Calculated properties

- MgLa6Te8 in Fm-3m, cubic: HSE06 computed energy band gap 0.00 eV
- SnSr2BaO in P4/mmm, tetragonal: HSE06 computed energy band gap 0.00 eV